Calculated properties

PET-MAD-S 1.6 (machine-learned potential) run on FeB-type TiB finished: bulk modulus B_0 = 167 GPa
GGA-PBEsol run on NiAgCu₂In₂ in P3m1 finished: bulk modulus B_0 = 123 GPa
MACE-MPA-0 (machine-learned potential) run on MnCo₈Pt₂Pd in Amm2 finished: bulk modulus B_0 = 190 GPa
GGA-PBEsol run on In2Ti2O7 in C2/m finished: bulk modulus B_0 = 135 GPa
r²SCAN run on GaAlAsSb in Pmc2₁ finished: bulk modulus B_0 = 63 GPa
GGA-PBEsol run on H₄MnP₃NS₆ in R3 finished: bulk modulus B_0 = 23 GPa
PET-MAD-S 1.6 (machine-learned potential) run on PdCu4Mg3Zn in Fmm2 finished: bulk modulus B_0 = 86 GPa
r²SCAN run on Sc8SnP6 in R-3, at 1.5 GPa finished: bulk modulus B_0 = 66 GPa